We ran rev-vdW-DF2 on bond cleavage in BH3* to yield BH2* and H* on Ir(111) with an acetylacetonate adlayer of 3.1 ligands nm⁻² (1.61 nm² cell, acac: acetylacetonate) (remark: this method missed its lab check on clean surfaces' barriers; the layer has a lower arrangement that the search missed; the search may have missed a lower arrangement of the layer; any barrier to entering the layer is left out; no saddle was found on the path; further bonds break past the saddle; the top lies below the separated reactants or products) and found that its top of the proposed energy profile, with the gas-phase reactant as the zero of energy is -2.34 eV.